First-principles data

compound; system; theory; remark; energy released on relaxing charge state +1 from the equilibrium geometry of charge state 0 to its own [eV]; Huang–Rhys factor for lattice relaxation after the charge-state change 0 → +1, evaluated in charge state +1; effective phonon frequency ħΩ for charge state +1 in the +1/0 configuration coordinate diagram [meV]; energy released on relaxing charge state 0 from the equilibrium geometry of charge state +1 to its own [eV]; Huang–Rhys factor for lattice relaxation after the charge-state change +1 → 0, evaluated in charge state 0; effective phonon frequency ħΩ for charge state 0 in the +1/0 configuration coordinate diagram [meV]
GaAs; vacancy–boron defect pair (V_As–B_Ga), overall spin moment 0 μB when the defect charge is +1, 1 μB when it is 0, metastable arrangement when it is 0; HISS; such values missed their lab check; 0.22; 8.4; 26; 0.16; 6.7; 23